With HSEsol+SOC, we obtain for the Ba-Zn-Cd compound Ba5Zn4Cd2 (Amm2, #38) (remark: doubtful: it includes the strain energy of another functional's geometry) a formation energy referenced to the P-6m2 phases of Ba5Zn6 and Ba5Cd6 of -6.446 meV atom⁻¹.